Calculated properties

According to r2SCAN, BaEuSn2O6 (Cmmm) has a calculated bandgap of 0.00 eV. At the r2SCAN level, LiBaPO4 (P31c) shows a bulk modulus K of 73 GPa. At the PBEsol level, Co3Be2Si (P-3m1) shows a total magnetic moment per atom of 0.00 μB per atom. At the an estimate of Eu²⁺'s light (r2SCAN+U ΔSCF and a learned potential's force constants, scaled to measurement) level, CsCaThF7 (Amm2) shows a predicted 5d → 4f emission energy Eem of Eu²⁺ of 2.69 eV. At the PBE level, Zr2Ir2Sn (P4/mbm) shows a volume of 19.3 Å³ per atom. According to r2SCAN+U, Sr3MnNb2O9 (P321) (gap: HSE06, wavelength: 589, thickness: 500) has a calculated Kane parameter Ep for the transition across the lowest direct bandgap of 0.01 eV. At the r2SCAN level, NaMn2SbSe (I41md) shows a volume of 25.1 Å³ per atom. At the r2SCAN level, Rb3KAs2O5 (Cm) shows an enthalpy of formation of -1.70 eV atom⁻¹.